Calculated properties

* Sn-O bond cleavage in Sn(OH)3-OSn(OH)3 by (COOH)2(aq), with Sn(OH)3-OSn(OH)3 as a model cluster for SnO2, with 3 extra explicit water molecules and 1 M etchant, route where the new group first attaches to the metal: ωB97M-V/SMD//B3LYP-D4 (remark: this method missed its lab check; no saddle was found, so a constrained structure stands in for it; includes the metal's uptake of water; the metal may hold too few waters; forms with a further bridge, which can be much lower, were left out) electronic energy ΔE of the third TS (rupture of the Sn–O bond) measured from the isolated reactants -185.9 kJ mol⁻¹
* H3PO4-assisted hydrolysis of the Si–N bond in the SiCN cluster model Si(NH2)3-NHSi(CH3)3 in aqueous solution, 3 extra explicit H2O, [etchant] = 1 M, associative pathway: ωB97M-V/SMD//B3LYP-D4 (remark: this method missed its lab check; no saddle was found, so a constrained structure stands in for it) electronic energy ΔE of the third TS (rupture of the Si–N bond) measured from the isolated reactants -96.4 kJ mol⁻¹
* HBr-mediated In–As bond scission in the InAs model cluster In(OH)2(H2O)-AsH2 in water, with 3 extra waters treated explicitly, 1 mol L⁻¹ preassembled etchant, metal first coordinates the incoming group: ωB97M-V/SMD//B3LYP-D4 (remark: this method missed its lab check; includes the metal's uptake of water; the metal may hold too few waters) electronic energy ΔE of the third TS (rupture of the In–As bond) measured from the isolated reactants -77.2 kJ mol⁻¹